First-principles data

| Formula | Case | Method | Remark | E$_{des}$(etch product) [eV] |
|---|---|---|---|---|
| α-AlF3(01-12) with one added AlF3 unit | reaction Al(PEt3)* + 3 F* → AlF3(PEt3)(g) at the added Al atom (originally bonded to 5 F), 1.92 nm² cell | r2SCAN+rVV10 | not checked against measurements; a state may be metastable | 2.91 |
| fluorinated monoclinic ZrO$_{2}$(-111) surface at a F coverage of 18.0 nm⁻² | reaction Zr(CF3COO)* + 3 F* → Zr vacancy + ZrF3(CF3COO)(g) at a top Zr atom (originally bonded to 6 F; already out on the surface, 6.4 Å from its lattice site), in a rebuilt form of the surface, 1.33 nm² cell | r2SCAN+rVV10 | not checked against measurements; a state may be metastable; the surface has many rebuilt forms, and lower ones may exist; the surface is metastable, as it has a lower form | 3.12 |